Simulation summary

compound & system & theory & remark & core-level Mo 3d5/2 binding energy (from the Fermi level, calibrated to one measured line) [eV] & core-level Mo 3d5/2 binding-energy shift (relative to the substrate's own line) [eV] & initial-state part of the Mo 3d5/2 shift (relative to the substrate's own line) [eV] & final-state (screening) part of the Mo 3d5/2 shift (relative to the substrate's own line) [eV] \\
\hline
uncovered (110) face of molybdenum & Mo atom (in Cl3Mo; bonded to 3 Cl, and to 3 Mo of the surface) of the adsorbed product of the step MoCl4* → MoCl3* + Cl* (earlier: MoCl5 dissociates at its bond to Cl), θ = 0.89 nm⁻² & r²SCAN ΔSCF on r²SCAN+rVV10 geometries & its lab check passed, but had no case like this; the product may have lower forms; less sure for a transition metal in a compound & 227.62 & -0.27 & -0.04 & -0.23 \\